DFT results

Y10NiZn3 in P63/mmc; r2SCAN; D(EF) 0.60 per eV per atom
hexagonal C15Dy12Mn5 in P-62m; r2SCAN; D(EF) 0.32 per eV per atom
tetragonal Cr3VW4 in P4/mmm; r2SCAN; D(EF) 0.54 per eV per atom
rhombohedral Ir2NiY4 in R-3m; r2SCAN; D(EF) 0.48 per eV per atom
tetragonal La2Pd2Sc in P4/mbm; r2SCAN; D(EF) 1.12 per eV per atom
tetragonal Au4GaSn3Sr2 in P-4m2; r2SCAN; D(EF) 0.39 per eV per atom
NiPd2Cu in Fm-3m; r2SCAN; D(EF) 0.91 per eV per atom
hexagonal Gd5Sn3 in P63/mcm; r2SCAN; D(EF) 0.29 per eV per atom
tetragonal AuIr3La2Sb4 in P-4m2; r2SCAN; D(EF) 0.42 per eV per atom
cubic BPd2Pt6 in Fm-3m; r2SCAN; D(EF) 1.21 per eV per atom
hexagonal Al2Si2Sr in P63/mmc; r2SCAN; D(EF) 0.11 per eV per atom
trigonal C2Se2TiZr3 in P3m1; r2SCAN; D(EF) 0.20 per eV per atom
tetragonal BaMn2Nd2O7 in I4/mmm; r2SCAN+U; D(EF) 0.079 per eV per atom
Ti2PdZn5 in I4/mmm; r2SCAN; D(EF) 0.34 per eV per atom
TiIr3Ga2 in P4/mmm; r2SCAN; D(EF) 0.30 per eV per atom
hexagonal Al3Nb2Ru in P63/mmc; r2SCAN; D(EF) 0.64 per eV per atom
hexagonal LaNi5Sn in P63/mmc; r2SCAN; D(EF) 0.69 per eV per atom
Ba2RhPd3Sb4 in P-4m2; r2SCAN; D(EF) 0.56 per eV per atom
TiVB3 in Cmcm; r2SCAN; D(EF) 0.15 per eV per atom
tetragonal CoIrPt in I4mm; r2SCAN; D(EF) 1.10 per eV per atom
Zr2Mn in C2/m; r2SCAN; D(EF) 0.92 per eV per atom
tetragonal Ag2Cl7K3 in I4/mmm; r2SCAN+rVV10; D(EF) 0.17 per eV per atom
orthorhombic Bi2GaIn6 in Amm2; r2SCAN+rVV10; D(EF) 0.45 per eV per atom
ScFe2Pd9 in P4/mmm; r2SCAN; D(EF) 0.51 per eV per atom
hexagonal AuIrNiZn3Zr3 in P-6; r2SCAN; D(EF) 0.53 per eV per atom
ScHf2NbCo8 in R3m; r2SCAN; D(EF) 0.70 per eV per atom
BaCu3Al2 in Cmcm; r2SCAN; D(EF) 0.46 per eV per atom
tetragonal Ga4InRhY in P4/mmm; r2SCAN; D(EF) 0.25 per eV per atom
orthorhombic Pd14PtSe in Amm2; r2SCAN; D(EF) 1.32 per eV per atom
hexagonal PtSi2Y3Zn3 in P-62m; r2SCAN; D(EF) 0.42 per eV per atom
monoclinic S8V7 in C2; r2SCAN; D(EF) 0.78 per eV per atom
orthorhombic CrMo2Ta3 in Cmmm; r2SCAN; D(EF) 0.70 per eV per atom